DFT results

According to r²SCAN, MgPd5Au6 in Immm has a real part of the dielectric constant at a wavelength of 633 nm of -6.9 and an imaginary part of the relative permittivity at 633 nm of 17.
According to r²SCAN, Sr3Pd8Cu in R3m has a real part of the dielectric constant at a wavelength of 633 nm of -4.2 and an imaginary part of the relative permittivity at 633 nm of 16.
According to r²SCAN, Sc3MgZr4 in P-1 has a real part of the dielectric constant at a wavelength of 633 nm of -1.6 and an imaginary part of the relative permittivity at 633 nm of 21.
At the r²SCAN level, BaCuAl in Pnma shows a real part of the dielectric constant at a wavelength of 633 nm of -3.8 and an imaginary part of the relative permittivity at 633 nm of 24.
According to r²SCAN, ScHfN in P3m1 has a real part of the dielectric constant at a wavelength of 633 nm of 3.5 and an imaginary part of the relative permittivity at 633 nm of 12.
At the r²SCAN level, IrPt5 in Cmmm shows a real part of the dielectric constant at a wavelength of 633 nm of -25 and an imaginary part of the relative permittivity at 633 nm of 25.
According to r²SCAN, CaRhPtGa2 in P4/nmm has a real part of the dielectric constant at a wavelength of 633 nm of -11 and an imaginary part of the relative permittivity at 633 nm of 21.
According to r²SCAN, CuPdSe2 in P-1 has a real part of the dielectric constant at a wavelength of 633 nm of 4.3 and an imaginary part of the relative permittivity at 633 nm of 14.
At the r2SCAN+rVV10 level, BaIr in P6_3/mmc shows a real part of the dielectric constant at a wavelength of 633 nm of 3.1 and an imaginary part of the relative permittivity at 633 nm of 9.9.
At the r²SCAN level, YMg4Pd5 in P4/mmm shows a real part of the dielectric constant at a wavelength of 633 nm of -9.6 and an imaginary part of the relative permittivity at 633 nm of 9.9.
According to r²SCAN, Sc4Au2ZnGa in R-3m has a real part of the dielectric constant at a wavelength of 633 nm of 4.8 and an imaginary part of the relative permittivity at 633 nm of 12.
According to r²SCAN, Sc2MgH2 in I4/mmm has a real part of the dielectric constant at a wavelength of 633 nm of -6.6 and an imaginary part of the relative permittivity at 633 nm of 19.
According to r²SCAN, Ca3AuZn2 in P4/mmm has a real part of the dielectric constant at a wavelength of 633 nm of -6.3 and an imaginary part of the relative permittivity at 633 nm of 3.9.
At the r²SCAN level, SrCa2Zn2In2 in R-3m shows a real part of the dielectric constant at a wavelength of 633 nm of -4.2 and an imaginary part of the relative permittivity at 633 nm of 26.
According to r²SCAN, NbSb2 (niobium diantimonide) in C2/m has a real part of the dielectric constant at a wavelength of 633 nm of 17 and an imaginary part of the relative permittivity at 633 nm of 20.
According to r2SCAN+rVV10, AuSn3Te2 in I4/mmm has a real part of the dielectric constant at a wavelength of 633 nm of -8.2 and an imaginary part of the relative permittivity at 633 nm of 30.
At the r2SCAN+rVV10 level, Cs2Se2Cl in C2/m shows a real part of the dielectric constant at a wavelength of 633 nm of 1.6 and an imaginary part of the relative permittivity at 633 nm of 2.6.
At the r²SCAN level, SrCa8Ir2 in C2/m shows a real part of the dielectric constant at a wavelength of 633 nm of -4.8 and an imaginary part of the relative permittivity at 633 nm of 9.0.
At the r²SCAN level, Y3Ru2Ga3 in Cmcm shows a real part of the dielectric constant at a wavelength of 633 nm of -2.0 and an imaginary part of the relative permittivity at 633 nm of 22.
According to r²SCAN, W2Ru5GaB2 in P4/mbm has a real part of the dielectric constant at a wavelength of 633 nm of 10 and an imaginary part of the relative permittivity at 633 nm of 28.
At the r²SCAN level, Hf2NbIr in P4/mmm shows a real part of the dielectric constant at a wavelength of 633 nm of -5.9 and an imaginary part of the relative permittivity at 633 nm of 16.
According to r²SCAN, Ca3GaAl3 in C2/m has a real part of the dielectric constant at a wavelength of 633 nm of -0.02 and an imaginary part of the relative permittivity at 633 nm of 18.
According to r²SCAN, La2AgZn in Fm-3m has a real part of the dielectric constant at a wavelength of 633 nm of -4.4 and an imaginary part of the relative permittivity at 633 nm of 16.
According to r²SCAN, CoGaGe in F-43m has a real part of the dielectric constant at a wavelength of 633 nm of -2.6 and an imaginary part of the relative permittivity at 633 nm of 13.
At the r²SCAN level, BaIn in Pmma shows a real part of the dielectric constant at a wavelength of 633 nm of 3.6 and an imaginary part of the relative permittivity at 633 nm of 20.
At the r2SCAN+rVV10 level, YAuSb in P3m1 shows a real part of the dielectric constant at a wavelength of 633 nm of 6.9 and an imaginary part of the relative permittivity at 633 nm of 15.
According to r²SCAN, ScAl2Ge2 in P-3m1 has a real part of the dielectric constant at a wavelength of 633 nm of 6.9 and an imaginary part of the relative permittivity at 633 nm of 20.
According to r²SCAN, EuAgP in P6_3/mmc has a real part of the dielectric constant at a wavelength of 633 nm of 15 and an imaginary part of the relative permittivity at 633 nm of 4.4.
At the r²SCAN level, Y6Rh2Ge in Immm shows a real part of the dielectric constant at a wavelength of 633 nm of 2.0 and an imaginary part of the relative permittivity at 633 nm of 19.
At the r²SCAN level, Ti4Ta2C5 in C2/m shows a real part of the dielectric constant at a wavelength of 633 nm of 3.3 and an imaginary part of the relative permittivity at 633 nm of 19.
At the r²SCAN level, Y2Ir3Si5 in Ibam shows a real part of the dielectric constant at a wavelength of 633 nm of 3.2 and an imaginary part of the relative permittivity at 633 nm of 13.
According to r²SCAN, Zr3Mn3Ge2Si in P-62m has a real part of the dielectric constant at a wavelength of 633 nm of 3.7 and an imaginary part of the relative permittivity at 633 nm of 22.